ScMgPd2 (space group P4/mmm) was studied in DFT-r2SCAN, where its energy width ΔE of the hyperbolic window equals 0.00 eV and its mean ε2 over 800–2500 nm (interband only, no Drude term) equals 19.